Simulation summary

InGaZnO4 in a low-density amorphous state at 4.75 g/cm³, In atom (bonded to 5 O; 3.65 Å from the defect) at an O vacancy (charge 0; the missing O was bonded to 3 In; nearest metals In at 1.9 Å, In at 2.0 Å, In at 3.0 Å, Zn at 3.3 Å and In at 3.6 Å); r²SCAN (remark: not checked against measurements; a learned potential made the glass; with the core hole its sign may differ); In 1s binding energy shift without final-state effects, relative to the In average in the defect-free film -0.21 eV; In 1s BE shift (initial state only, same atom, defective minus pristine) -0.13 eV